First-principles data

FeN4 in P-1, -3% biaxial strain in the (001) plane, other dimensions held by LDA => computed energy gap 0.0 eV